DFT results

Sr3Ti2ZrO9 [P-3m1, No. 164] by r²SCAN (remark: without LO-TO splitting) -> highest Γ-point phonon frequency 853 cm^-1
ZrSc7Sn4 [I-42m, No. 121] by GGA-PBEsol (remark: without LO-TO splitting) -> highest Γ-point phonon frequency 268 cm^-1
Ba2InBiO6 [Fm-3m, No. 225] by r²SCAN (remark: without LO-TO splitting) -> highest Γ-point phonon frequency 696 cm^-1
ZnNbF6 [P312, No. 149], (0001)-plane biaxial strain: +1.6% by PET-OMAD-S (machine-learned potential) (remark: without LO-TO splitting) -> highest Γ-point phonon frequency 593 cm^-1
NaSr2LaSe4 [P2/m, No. 10], cell parameters taken from NaSr2LaS4 by r²SCAN (remark: without LO-TO splitting) -> highest Γ-point phonon frequency 210 cm^-1
PbCd4S3Se2 [C2/m] by PET-MAD-S 1.6 (machine-learned potential) (remark: without LO-TO splitting) -> highest Γ-point phonon frequency 242 cm^-1
Ti2CrN [R-3m, No. 166] by HSE (remark: doubtful; without LO-TO splitting) -> highest Γ-point phonon frequency 591 cm^-1
Cd2HgSeTe2 [Cm, No. 8] by Stillinger-Weber (force field) (remark: without LO-TO splitting) -> highest Γ-point phonon frequency 233 cm^-1